## amorphous Ga-Zn oxide (Ga:Zn = 1:1), O atom (bonded to 2 Ga and 1 Zn; 3.04 Å from the defect) at an O vacancy (charge +2; the missing O was bonded to 2 Ga and 1 Zn; nearest metals Ga at 2.0 Å, Ga at 2.4 Å, Zn at 2.7 Å, Ga at 3.5 Å and Ga at 3.7 Å)
r2SCAN results
remark: such values missed their lab check; a learned potential made the glass; the sign means little, as η is near 1
oxygen-17 quadrupolar coupling C_Q: 5.08 MHz
EFG asymmetry parameter η: 0.95

## ordered Hf₀.₅Zr₀.₅O₂ [Pc], titanium dopant on a hafnium site paired with a fluorine dopant on an oxygen site, polar orthorhombic phase, Hf and Zr in alternate (001) planes, charge +2, spin 1/2, on the O site with 1 Hf and 2 Zr at a mean 2.11 Å, about C1 symmetry, nucleus: Ti with 6 O at 1.88 to 2.11 Å and 1 F at 2.44 Å, part of the defect, 2.1 Å from the atom with the most spin
DD-PBE0 on HSE06 geometries results
Voronoi spin population of the atom: -0.037 electrons

## bare monoclinic ZrO2(-111), surface O atom (bonded to 2 Zr, and to C of the adsorbate; 0.1 Å above the adsorbate-free surface's top heavy atom) beside intact adsorbed W(CO)6, coverage 0.75 per nm²
r2SCAN on r2SCAN+rVV10 geometries results
net Bader charge of the oxygen atom in the ground state: -1.31 e
q_Bader(O) with the core hole (hole charge included): -0.79 e

## H-terminated Si₀.₅Ge₀.₅(100)-(2×1) with one H per dimer atom, etch step H2O2(g) → H2O (near the surface, with no covalent bond to it) + O (on a further Ge and a further Si), with the surface's Ge-Si parted (the first reaction of H2O2 near the Ge-Si dimer bond of (*Ge)(*Si)(*SiH)GeH), at a site with one Ge that starts bonded to H at 1.54, Si at 2.40, Si at 2.46 and Ge at 2.44 Å, 1.22 nm² cell
r2SCAN+rVV10 results
remark: one random arrangement of the alloy
TS bond distance of the O–O bond cleaved in the reaction: 1.71 angstrom
lower limit on the imaginary-mode frequency ν_i at the saddle point: 364 cm^-1

## bilayer of SnSSe (S-Sn-Se from the bottom) on SnSSe (Se-Sn-S from the bottom) in AcB BcA stacking, atomic planes listed from the bottom, A/B/C for anions and a/b/c for cations
LDA results
remark: not checked against measurements
energy relative to AcB CaB stacking: 93.64 meV per unit cell
vdW gap d_vdW (atomic plane to atomic plane): 3.652 angstrom

## 2-atom Mg nanocluster on the (0001) face of 4H-SiC, with one hydrogen atom bound to each outermost silicon atom, minimum-energy configuration found, non-reacted with the surface
PBEsol results
remark: the same calculation in r2SCAN+rVV10 missed its lab check
cluster binding energy per atom vs. separated adatoms on the surface (positive = bound): 0.11 eV
single-atom removal energy, referenced to an isolated adatom on the surface: 0.22 eV
energy per atom above the bulk-metal reference: 1.55 eV
binding energy per atom relative to free atoms (positive = bound): 0.17 eV

## CH₂CN_ads → CHCN_ads + H_ads on aluminum-terminated NiAl(100)
harmonic transition-state theory on rev-vdW-DF2 results
remark: this method missed its lab check on barriers
log10(k_f/s⁻¹) at 200 °C: -1.9
log10(k_f/s⁻¹) at 300 °C: 0.9
log10(k_f/s⁻¹) at 400 °C: 2.8
300 °C reverse rate constant per site at unit coverages, log10(k/s⁻¹): 1.4

## Si-I, chromium interstitial paired with a gold substitutional, charge +1, spin 1, about C3v symmetry, nucleus: Cr with 9 Si at 2.49 to 2.77 Å and 1 Au at 2.59 Å, part of the defect and with the most spin
PBEsol on HSE06 geometries results
remark: transition-metal guests' couplings missed their lab check; may be spin-contaminated; the orbital term is left out, and may be large
isotropic ⁵³Cr hyperfine coupling constant: 27.4 MHz
anisotropic hyperfine constant b of ⁵³Cr (A∥ = a + 2b): 4.99 MHz